At the LDA level, KAlS2 (space group P-4m2) shows a mean electron mass of 0.30 electron masses.